DFT results

Within DFT-r2SCAN, SnAuK (C2/m) is found to have a formation energy of -0.36 eV per atom.

Within DFT-r2SCAN, NaCl-type lanthanum nitride is found to have a formation energy of -1.52 eV per atom. Experimentally, LaN (Fm-3m) has a formation enthalpy of -72 kcal/mol (NaCl type).

CdAlSbTe (Pca21) was studied in DFT-HSE06, where its formation energy equals -0.43 eV per atom.

Within r2SCAN+U, Ca2FeCrO5 (Pnma) is found to have a formation energy of -2.63 eV per atom.